InHf3N (space group Cmcm), Sn dopant on an In site, 1-in-6 replacement by DFT-r2SCAN => substitution energy -0.30 eV
InTe-II, W dopant on an In site, 1-in-16 replacement by r2SCAN+SOC => substitution energy 2.38 eV
MnCuBr6 (space group C2/m), Fe dopant on a Cu site, 1-in-4 replacement by rVV10 => substitution energy -0.79 eV
Zr2FeAgF11 (space group C2/m), Sc dopant on a Zr site, 1-in-4 replacement by DFT-r2SCAN (remark: doubtful) => substitution energy -0.17 eV
PtCuCaGe2 (space group I-4m2), Na dopant on a Ca site, 1-in-5 replacement by DFT-HSE06 (remark: doubtful: it includes the strain energy of another functional's geometry) => substitution energy 1.73 eV
alpha2-AlTi3, Au dopant on an Al site, 1-in-6 replacement by WC (remark: doubtful: it includes the strain energy of another functional's geometry) => substitution energy 0.27 eV
WB (space group C2/c), Br substituting for B, 1 in 14 by DFT-HSE06 => substitution energy 9.59 eV
Y4SiSb2 (space group I-42d), Lu dopant on an Y site, 1-in-16 replacement by r2SCAN+D3(BJ) (remark: doubtful: it includes the strain energy of another functional's geometry) => substitution energy 0.32 eV